Calculated properties

crystal	space group	case	method	remark	result
the reaction CC(O)O* → CO2* + C* on Pt(111)	-	-	RPBE//rev-vdW-DF2	not checked against measurements	reaction energy (each species adsorbed separately) -0.91 eV
the aqueous reaction HF + Zr(OH)(OSiH3)3 → SiH3(OH) + ZrF(OH)(OSiH3)2	-	undissociated molecules at 1 mol/L in pure water, no explicit solvent	DLPNO-CCSD(T)/CBS//B3LYP-D4 plus ωB97M-V/SMD solvation	checked against only a few measurements; the continuum hydrates HF too weakly	Gibbs energy of reaction at 25 °C -30.8 kJ/mol
V_Ga near the HfO2/GaAs(110) interface	-	1.1 Å into the GaAs from interface 2, the lower (110) face of GaAs against HfO2, site bonded to 3 As + 1 O	HSE06	one site in one model; the defect moves or rebonds away from this site; this method missed its lab check	effective correlation energy U (charge 0) 0.13 eV
amorphous indium gallium zinc oxide with an atomic ratio of In:Ga:Zn = 2:1:2	-	In atom (bonded to 5 O at 2.07 to 2.23 Å) (the higher in coupling of 2 such), defect-free quenched configuration #5	HSE06 on r2SCAN geometries	such values missed their lab check, which had only other elements; a learned potential made the glass	quadrupole coupling C_Q of ¹¹⁵In 286 MHz
amorphous indium gallium oxide with an atomic In:Ga ratio of 1:2	-	O atom (bonded to 1 In and 2 Ga; to 2 In and 2 Ga without the defect; 3.74 Å from the defect) at an O vacancy (charge 0; the missing O was bonded to 2 In and 1 Ga; nearest metals In at 1.8 Å, Ga at 1.8 Å, In at 2.5 Å, Ga at 3.6 Å and Ga at 3.6 Å)	HSE06 on r2SCAN geometries	such values missed their lab check; a learned potential made the glass	quadrupole coupling C_Q of ¹⁷O 3.61 MHz
CdS	F-43m, #216	brittle cleavage parallel to the (111) crystallographic plane, complementary Cd- and S-terminated surfaces, initial interplanar distance 2.54 Å at the cleavage plane	PBEsol on rescaled r2SCAN geometries	not checked against measurements	peak traction (in rigid separation, estimated at r2SCAN's peak opening) 12.4 GPa
boron interstitial in amorphous Cu50Zr50	-	geometry-optimized from the largest cavities, site average	r2SCAN	a learned potential made the glass	Bader charge of B (at rest) -1.44 e; Bader volume of B (at rest) 12.9 Å³; magnetic moment of B (at rest) 0 μB; distance from B to its nearest atom (at rest) 2.19 Å
zinc blende AlN with Be on 8.33% of the cation sites and Sn on 8.33% of the cation sites	-	stress-free, one quasi-random Al40Be4Sn4N48 cell	PBEsol	not checked against measurements	lattice constant a 4.392 Å
H diffusion in bulk hcp Ti	-	-	PBEsol	the same calculation in r2SCAN missed its lab check	migration barrier of the interstitial H 0.54 eV
aqueous cleavage of the Si-N bond of Si(OSi(OH)3)(OH)2-NHSiH3 (a cluster model of nitride with silica on it) by HF with H3PO4	-	reactants plus 3 explicit H2O, preformed etchant complex conc. 1 M, associative mechanism	ωB97M-V/SMD//B3LYP-D4	this method missed its lab check; the change with temperature is unreliable; ωB97M-V's Si-N barriers are far below those from measured etch rates	Gibbs energy barrier at 80 °C (largest rise from the reactants or any minimum reached first) 37.2 kJ/mol; log10 of the Eyring rate per bond in s⁻¹ (80 °C, 1 mol/L of preassociated etchant) 7.4; Gibbs energy barrier at 160 °C (largest rise from the reactants or any minimum reached first) 56.6 kJ/mol; log10 of the Eyring rate per bond in s⁻¹ (160 °C, 1 mol/L of preassociated etchant) 6.1
amorphous indium gallium zinc oxide with an atomic ratio of In:Ga:Zn = 10:1:1	-	O atom (bonded to 3 In and 1 Zn; 2.77 Å from the defect) at interstitial H (charge -1; as H on metal; nearest metals In at 1.8 Å, Zn at 2.2 Å, In at 2.8 Å, In at 3.2 Å and In at 3.2 Å)	r2SCAN	not checked against measurements; a learned potential made the glass; usually not the lowest form at this charge; includes a lasting rearrangement of the glass; without the cell's charged background, about 0.2 eV higher per unit of positive charge; with the core hole its sign may differ	initial-state O 1s binding-energy shift (relative to its element's mean in the defect-free film) 0.07 eV; initial-state O 1s binding-energy shift (relative to the same atom without the defect) 0.00 eV
gas-phase dissociative ionization e⁻ + Ge(MeCp)2 → Ge(MeCp)⁺ + MeCp + 2 e⁻	-	-	ωB97M-V//ωB97X-D3(BJ)	not checked against measurements	thermochemical threshold energy at 0 K 7.52 eV
OsOCl3⁺ formation from gas-phase OsOCl4 (e⁻ + OsOCl4 → OsOCl3⁺ + Cl + 2e⁻)	-	-	CCSD(T)//ωB97X-D3(BJ)	not checked against measurements; some of this molecule's thresholds have a large triples correction	thermochemical threshold energy at 0 K 11.64 eV
amorphous In-Zn oxide (In:Zn = 1:1)	-	O atom (bonded to 1 In and 2 Zn at 1.84 to 2.09 Å), defect-free, quenched sample 5	HSE06 on r2SCAN geometries	such values missed their lab check; a learned potential made the glass	quadrupole coupling C_Q of ¹⁷O 5.29 MHz
α-Al2O3	-	Pb_Al defect, charge 0, spin 1/2, about C3 symmetry, nucleus: O with 3 Al at 1.81 to 1.94 Å and 1 Pb at 2.10 Å, 2.1 Å from the atom with the most spin, mean of 3 alike	PBEsol on HSE06 geometries	-	isotropic ¹⁷O hyperfine coupling a -75.6 MHz; axial ¹⁷O hyperfine coupling b (A∥ = a + 2b) -25.9 MHz; quadrupole coupling eQVzz/h of ¹⁷O 1.86 MHz; net spin on the atom (in its Voronoi cell) 0.152 electrons
bare m-HfO2(001) surface	-	C atom (in C5HF6O2; bonded to O and 2 C) of reacted hexafluoroacetylacetone (enol) (split into C5HF6O2 (on Hf and O) and H (on O)), θ = 0.95 nm⁻²	r2SCAN ΔSCF on r2SCAN+rVV10 geometries	its lab check passed, but had no case like this; the surface is metastable, as it has a lower form; other products may be lower	core-level C 1s binding energy (from the vacuum level of the adsorbate-free surface, calibrated to one measured line) 291.71 eV
amorphous indium gallium oxide with an atomic In:Ga ratio of 1:1	-	O atom (neighbours Ga at 1.83 Å (which has 4 O), In at 2.08 Å (5 O), In at 2.22 Å (6 O)), defect-free quenched configuration #5, spectral broadening 1 eV, measured ZnO peak used as the energy calibration standard	r2SCAN with half a core hole	such values missed their lab check; a learned potential made the glass	peak energy of the O K-edge absorption (5th of 5 peaks) 542.8 eV
RuAl	Pm-3m, #221	La_Al defect, chemical potentials bounded by the elemental phases or spontaneous vacancy formation, competing compounds not considered	r2SCAN	not checked against measurements	solution energy (Ru-rich, La from bulk La) 1.61 eV; solution energy (Al-rich, La from bulk La) 3.03 eV
second transition state in the aqueous cleavage of the Ti-N bond of TiF3-NH2 (a cluster model of the oxidised surface of a nitride of Ti) by HF2⁻	-	3 further explicit waters, etchant at 1 mol/L, a path on which the metal first binds the new group; at this point: Ti-N breaks	B3LYP-D4/C-PCM	-	Ti-N distance (bond to the leaving group) 2.949 Å; magnitude of the imaginary frequency 129 cm-1
PdSi	Pnma, #62	free-standing [100] nanowire (d = 0.45 nm), wire stoichiometry Pd3Si3, 6 atoms in the 1D unit cell	r2SCAN	this method missed its lab check on elements' work functions; partly reconstructed from the ideal cut; counted from a Fermi level inside its gap	work function 4.36 eV
homogeneous gas reaction in which PtF6 and SiH2I2 swap ligands to yield PtF5I and SiH2FI	-	-	PBE0-D3(BJ)//ωB97X-D3(BJ)	not checked against measurements; strong spin-orbit coupling is left out	reaction enthalpy at 298 K -230.3 kJ/mol
the aqueous cleavage of the Si-O bond of SiF3-OSn(OH)3 (a cluster model of a silicate of Sn) by HF with H3O⁺	-	3 further explicit waters, etchant at 1 mol/L, its parts already together, associative path	PBE0-D3(BJ)/SMD//B3LYP-D4	this method missed its lab check; includes the metal's uptake of water; the metal may hold too few waters; forms with a further bridge, which can be much lower, were left out	Gibbs energy of the third intermediate relative to the separated reactants (adduct, 25 °C) -48.5 kJ/mol; Gibbs energy of the fourth transition state relative to the separated reactants (Si-O breaks and H transfer, 25 °C) -19.3 kJ/mol; Gibbs energy of the product complex relative to the separated reactants (25 °C) -37.2 kJ/mol
O vacancy near the a-Al2O3/monolayer-WSe2 interface	-	distance to interface 1 = 1.7 Å, in a-Al2O3, Al coordination number 3	TASK	one site in one model; a metastable level in HSE06; the same calculation in HSE06 missed its lab check	transition level above valence band of monolayer WSe2 (+1/0) 0.39 eV
wurtzite GaN	-	(As_N + Li_Ga) complex, most stable geometry for each charge state	HSE06	not checked against measurements	change in formation energy at a hydrostatic volume change of -1.5% (charge -2, Fermi level at the valence band top) 302 meV; change in formation energy at a hydrostatic volume change of +1.5% (charge -2, Fermi level at the valence band top) -304 meV; change in formation energy at -2% biaxial strain in the (001) plane (charge -2, Fermi level at the valence band top) 494 meV; change in formation energy at +2% biaxial strain in the (001) plane (charge -2, Fermi level at the valence band top) -860 meV; change in formation energy at -1% strain under uniaxial stress along [100] in the most favourable orientation (charge -2, Fermi level at the valence band top) 13 meV; change in formation energy at +1% strain under uniaxial stress along [100] in the most favourable orientation (charge -2, Fermi level at the valence band top) -170 meV
bare NiAl(110)	-	ordered monolayer of the alkyne C10H18 (R-C≡CH → RCC* + ½ H2, R = octyl)	BEEF-vdW on rev-vdW-DF2 geometries	not checked against measurements; a small difference, which magnifies errors	reaction energy per added molecule (on going from 3.46 to 4.33 per nm², negative if favourable) -2.5 eV
wurtzite AlN	P63mc	As on Al's site, charge -1, 1 unpaired electron, no free-carrier scattering, averaged over directions	r2SCAN + T-matrix and Boltzmann transport	this method missed its lab check on dopants that give free carriers; the defect's scattering is probably a little low; leaves out scattering by the defect's spin or reorientation	lattice thermal conductivity at 300 K (1e17 defects/cm³) 342 W/(m K); lattice thermal conductivity at 300 K (1e18 defects/cm³) 325 W/(m K); lattice thermal conductivity at 300 K (1e19 defects/cm³) 241 W/(m K); lattice thermal conductivity at 300 K (1e20 defects/cm³) 105 W/(m K)
one Cl atom on a free-standing trigonal-prismatic (1H) WSe2 monolayer with one missing Se in each face at the closest possible spacing	-	at the transition state for permeation	rev-vdW-DF2 on r2SCAN+rVV10 geometries	bonds of the sheet break open	net spin moment 1 μB
added hydrogen atom in amorphous Ta75Si25	-	top of the lowest-barrier long-range migration path in one cell, tantalum neighbors at 1.85, 1.89 and 1.91 Å	r2SCAN	a learned potential made the glass	imaginary vibrational frequency of H in the fixed host (lowest of three modes) 850 cm⁻¹; vibrational frequency of H in the fixed host (middle of three modes) 1320 cm⁻¹; vibrational frequency of H in the fixed host (highest of three modes) 1908 cm⁻¹
the reaction SiHBr3* → SiBr3* + H* on Si-terminated Mo5Si3(110)	-	-	optB88-vdW//rev-vdW-DF2	the same calculation in rev-vdW-DF2 missed its lab check; the saddle is mainly another motion than the bond's breaking	activation barrier from the adsorbed reactant 0.10 eV; energy of the transition state relative to the gas-phase reactant -0.53 eV
Ru at the coincidence interface of Ir(111) with bcc Ta(110)	-	area per solute 0.77 nm², surface cell ratio 6:5, relative rotation 19.5°, residual Ta strain 0.8% / -1.3%	RPBE	the same calculation in r2SCAN missed its lab check; an idealized interface, with no sites tried inside the Ta; the conductor would break within itself first	Rice-Wang change in the work of separation per solute atom (negative if embrittling) (solute on the Ir fracture surface) -0.12 eV
amorphous indium gallium zinc oxide with an atomic ratio of In:Ga:Zn = 2:1:3	-	In atom (bonded to 6 O; 2.82 Å from the defect) at two interstitial H from a split H2 (charge 0; as one H on metal and a hydroxyl; the metals nearest to either H are Zn at 1.7 Å, Zn at 1.8 Å, Zn at 2.2 Å, In at 2.6 Å and In at 2.8 Å)	LAK on r2SCAN geometries	such values missed their lab check, which had only other elements; a learned potential made the glass	quadrupole coupling C_Q of ¹¹⁵In -372 MHz
free-standing Hf0.5Zr0.5O2 slab (parent phase: polar orthorhombic Pca21, orientation: (111), cation layers: 4)	-	spontaneous polarization along c, Hf/Zr/Hf/Zr plane sequence, 4 H2O/45 Å² adsorbed on each face, 1 H⁺/45 Å² shifted from the + face to the − face	one-shot HSE06 on r2SCAN+rVV10 orbitals and geometries	not checked against measurements; some molecules are loosely bound and turn easily; sensitive to the arrangement of H; the k-mesh can miss a band edge	electron affinity (polarization's positive face) 1.49 eV